Q: What does DFT-HSE06 give for N on O's site next to interstitial Cu in α-Al2O3 (R-3c) (in its lowest form at each charge) (remark: not checked against measurements)?
A: The relaxation volume (charge +2, Fermi level at the valence band top) is 13.1 Å³ and the relaxation volume (charge +2, Fermi level at the conduction band bottom) is 29.6 Å³.

Task: estimate the ωB97M-V//PBE0-D3(BJ) result for the gas-phase reaction TaEt5 + H2O → TaEt4(OH) + C2H6 (remark: not checked against measurements).
Answer: reaction enthalpy at 298 K -172.0 kJ/mol, Gibbs energy of reaction at 298 K and 1 bar -182 kJ/mol, Gibbs energy of reaction at 500 K and 1 bar -186 kJ/mol and Gibbs energy of reaction at 700 K and 1 bar -189 kJ/mol

Task: estimate the r²SCAN-D4/SMD//B3LYP-D4 with 12 explicit outer waters result for the aqueous half-reaction [VO2F2]⁻ + H2O + H⁺ + e⁻ ⇌ [VOF2(OH)(H2O)]⁻ (remark: the method's mean absolute error on like measurements is 0.30 V).
Answer: standard reduction potential vs SHE 0.51 V

Task: estimate the DFT-PBEsol result for tetragonal P42/nmc ZrO₂ with Sn substituting 3.12% of the cations (fully relaxed Zr₃₁SnO₆₄ supercell, one special quasi-random structure) (remark: not checked against measurements).
Answer: shortest edge of the pseudocubic cell 5.070 Å, middle edge of the pseudocubic cell 5.070 Å and longest edge of the pseudocubic cell 5.184 Å

Q: What does RPBE//r²SCAN+rVV10 give for the reaction Ga (adatom) + As (top layer) → Ga (top layer) + As (adatom) (incorporation of an adatom) on clean Si(001)-(2×1) surface with As as the topmost atomic layer (A = 2.36 nm² per surface cell) (remark: not checked against measurements)?
A: The incorporation energy (negative if favourable) is 0.13 eV.

Task: estimate the PBEsol ΔSCF on r²SCAN+rVV10 geometries result for a C atom (bonded to 3 H and N; C-N 1.41 Å; one of 2 alike) of intact adsorbed SiMe2(NMe2)2 on Ru(0001)-p(2×2)-O (θ = 1/4, hcp sites) (adsorbate coverage of 0.99 per nm²) (remark: its lab check passed, but had no case like this).
Answer: core-level C 1s binding energy (from the Fermi level, calibrated to one measured line) 285.10 eV

Q: What does r²SCAN-D4//ωB97X-D3(BJ) give for the gas-phase dissociative electron attachment e⁻ + ZnMe(OtBu) → Zn(OtBu)⁻ + CH3 (remark: not checked against measurements)?
A: The thermochemical threshold energy at 0 K is 1.39 eV.

Task: estimate the LAK on r²SCAN geometries result for an In atom (bonded to 5 O at 2.07 to 2.29 Å) in amorphous InZnO_x (In/Zn = 1/1) (pristine structure from quench run 4) (remark: such values missed their lab check, which had only other elements; a learned potential made the glass).
Answer: quadrupole coupling C_Q of ¹¹⁵In -188 MHz

Task: estimate the DFT-r2SCAN result for a Ga atom (neighbours O at 1.82, 1.84, 1.87 and 1.93 Å; nearest metal Zn at 2.98 Å; 4.17 Å from the defect) at an O vacancy (charge +1; the missing O was bonded to 1 In, 1 Ga and 1 Zn; nearest metals Ga at 1.7 Å, In at 2.1 Å, Zn at 2.4 Å, In at 3.5 Å and In at 3.5 Å) in amorphous multicomponent oxide with In, Ga and Zn cations in a mole ratio of 1:1:4 (remark: a learned potential made the glass; it may ionize in a larger cell; this form is never the stable one in HSE06).
Answer: net s spin on the atom (in its PAW sphere) 0.003 electrons, net p spin on the atom (in its PAW sphere) 0.003 electrons and net d spin on the atom (in its PAW sphere) 0.001 electrons

Q: What does ωB97M-V//ωB97X-D3(BJ) give for the gas-phase dissociation GaMe2(CH2Ph)⁺ → GaMe(CH2Ph)⁺ + CH3 (remark: not checked against measurements)?
A: The dissociation energy at 0 K is 1.57 eV.

Task: estimate the rev-vdW-DF2//r²SCAN+rVV10 result for SiH₂Cl₂ precursor or gas species adsorbed on hydroxylated anatase TiO₂(001), terminal OH site density 4.7/nm² (molecular adsorbate, areal density 0.78 nm⁻²) (remark: not checked against measurements; partly dissociated, with a bond stretched by over 18%; the real surface's reconstruction is left out).
Answer: adsorption energy (negative if bound) -0.52 eV

Task: estimate the HSE06 on r²SCAN geometries result for an O atom (bonded to 3 In; 2.95 Å from the defect) at interstitial H (charge -1; as H on metal; nearest metals In at 1.7 Å, In at 2.1 Å, In at 3.1 Å, In at 3.5 Å and Ga at 4.0 Å) in amorphous multicomponent oxide with In, Ga and Zn cations in a mole ratio of 3:1:1 (remark: such values missed their lab check; a learned potential made the glass; usually not the lowest form at this charge; includes a lasting rearrangement of the glass; the sign means little, as η is near 1).
Answer: quadrupole coupling C_Q of ¹⁷O -4.75 MHz

Q: What does r²SCAN-D4//ωB97X-D3(BJ) give for the gas-phase dissociation ZrMe3 → ZrMe2 + CH3 (remark: not checked against measurements; a ground state's spin is unsure)?
A: The bond dissociation energy at 0 K is 2.98 eV.

Task: estimate the DFT-HSE06 result for an O vacancy near the interface of a HfO₂ and SiO₂ bilayer on Si(001), HfO₂ outermost (in a-SiO₂, 0.1 Å from the Si(001)/SiO₂ interface (top Si face, interface 1), site bonded to 2 Si) (remark: one site in one model; one charge is only metastable; this method missed its lab check).
Answer: transition level above valence band of Si (0/-1) 3.13 eV, transition level below conduction band of Si (0/-1) -2.00 eV, transition level above valence band of amorphous SiO2 (0/-1) 7.08 eV, transition level below conduction band of amorphous SiO2 (0/-1) 0.40 eV, transition level above valence band of amorphous HfO2 (0/-1) 6.32 eV and transition level below conduction band of amorphous HfO2 (0/-1) -0.77 eV

Q: What does ωB97M-V//ωB97X-D3(BJ) give for MoO(NH₂)⁻(g) → Mo(NH₂)(g) + O⁻(g) (remark: not checked against measurements; a structure keeps a stray imaginary mode)?
A: The dissociation energy at 0 K is 5.89 eV.

Q: What does transition-state theory on rev-vdW-DF2//r²SCAN+rVV10 give for HfCl4 adsorbed on amorphous InGaZnO4 with 6.9 OH per nm² (1.16 nm² cell) (remark: not checked against measurements; includes a rearrangement of the surface; one patch of a glass that a learned potential made; the adsorbed molecule has a nearly broken bond; the slab has a lower form)?
A: The Arrhenius activation energy of molecular desorption (250 °C) is 2.71 eV, the log10 of the rate constant of molecular desorption in s⁻¹ (150 °C) is -13.7, the log10 of the rate constant of molecular desorption in s⁻¹ (250 °C) is -7.5, the log10 of the rate constant of molecular desorption in s⁻¹ (350 °C) is -3.3 and the log10 of the rate constant of molecular desorption in s⁻¹ (450 °C) is -0.3.